Simulation summary

Compound & Symmetry & System & Theory & Remark & Result & observed \\
\hline
InSc$_5$N$_6$ & P$\bar{3}$m1, trigonal & - & DFT (LDA) & - & theoretical density 5.292 g/cm3; avg. NN distance r$_{NN}$ 2.220 angstrom; a-axis lattice constant 3.160 angstrom; lattice parameter c 15.37 angstrom; average nearest-neighbor distance at the 6-coordinate In site 2.276 angstrom & - \\
Pb$_2$SeCTe$_5$ & P3m1, trigonal & - & rev-vdW-DF2 & - & theoretical density 7.352 g/cm3; avg. NN distance r$_{NN}$ 2.896 angstrom; a-axis lattice constant 4.156 angstrom; lattice parameter c 17.26 angstrom & - \\
Ru$_{11}$Ni & Pmm2, orthorhombic & - & DFT (PBE) & - & theoretical density 11.94 g/cm3; avg. NN distance r$_{NN}$ 2.634 angstrom; a-axis lattice constant 2.716 angstrom; lattice parameter b 12.79 angstrom; lattice parameter c 4.685 angstrom; average nearest-neighbor distance at the 12-coordinate Ni site 2.665 angstrom & - \\
Pb$_3$Si$_3$N$_8$ & Pm, monoclinic & - & DFT (PBEsol) & - & theoretical density 6.996 g/cm3; avg. NN distance r$_{NN}$ 1.850 angstrom; a-axis lattice constant 8.211 angstrom; lattice parameter b 3.180 angstrom; lattice parameter c 8.402 angstrom; lattice angle β of the conventional cell 117.7 deg & - \\
Pb2STe & P3m1 & - & DFT (PBE) & - & theoretical density 5.984 g/cm3; avg. NN distance r$_{NN}$ 2.918 angstrom; a-axis lattice constant 5.266 angstrom; lattice parameter c 6.635 angstrom; average nearest-neighbor distance at the 4-coordinate Pb site 3.036 angstrom & - \\
FeNbS$_4$ & P$\bar{6}$m2, hexagonal & spins alternating (10-10) planes & PBE+D3(BJ) & - & theoretical density 4.466 g/cm3; avg. NN distance r$_{NN}$ 2.368 angstrom & - \\
Ge$_2$As$_2$STe$_4$ & R3m, rhombohedral & - & rev-vdW-DF2 & - & theoretical density 5.784 g/cm3; avg. NN distance r$_{NN}$ 2.783 angstrom; a-axis lattice constant 4.030 angstrom; lattice parameter c 51.29 angstrom; average nearest-neighbor distance at the 6-coordinate As site 2.916 angstrom & - \\
WSiC$_2$ & P3m1, trigonal & - & DFT (PBE) & - & theoretical density 8.351 g/cm3; avg. NN distance r$_{NN}$ 1.948 angstrom; a-axis lattice constant 3.118 angstrom; lattice parameter c 11.15 angstrom; average nearest-neighbor distance at the 4-coordinate W site 2.051 angstrom & - \\
Li & Fm$\bar{3}$m, cubic & - & DFT (PBEsol) & doubtful: the k-mesh, or the interpolation on it, may be too coarse & theoretical density 0.571 g/cm3; avg. NN distance r$_{NN}$ 3.056 angstrom; a-axis lattice constant 4.322 angstrom; closest interatomic contact involving lithium 3.056 angstrom & density = 0.5445 g/cm³ (ccp, 78 K), a = 4.379 Å (β, fcc, low-temperature form) \\
CaSn2Pb & P4/mmm & - & DFT (PBE) & - & theoretical density 7.080 g/cm3; avg. NN distance r$_{NN}$ 3.425 angstrom; a-axis lattice constant 4.843 angstrom; lattice parameter c 4.847 angstrom; average nearest-neighbor distance at the 12-coordinate Ca site 3.425 angstrom & - \\
FePdAs & P$\bar{6}$2m, hexagonal & - & DFT (PBE) & not the ground state & theoretical density 8.934 g/cm3; avg. NN distance r$_{NN}$ 2.529 angstrom; a-axis lattice constant 7.260 angstrom; lattice parameter c 2.897 angstrom; average nearest-neighbor distance at the 13-coordinate Fe site 2.798 angstrom & - \\
GaSc$_7$N$_8$ & Pmm2, orthorhombic & - & DFT (PBEsol) & - & theoretical density 3.712 g/cm3; avg. NN distance r$_{NN}$ 2.062 angstrom; a-axis lattice constant 3.397 angstrom; lattice parameter b 6.812 angstrom; lattice parameter c 9.597 angstrom; average nearest-neighbor distance at the 4-coordinate Sc site 2.093 angstrom & - \\